Simulation summary

Bi2Sb2S3Te3 (space group C2/m)
functional: optB88-vdW
remark: doubtful: the gap is so narrow that the bands may be inverted
electron effective mass: 0.15 m_e

ordered WSe1.5Te0.5 (space group P-3m1), neutral Te monovacancy (VTe), 36-atom simulation cell
functional: rev-vdW-DF2
mean outward shift of the defect site's first shell of neighbours: -0.136 Å
largest shift of a host atom: 0.163 Å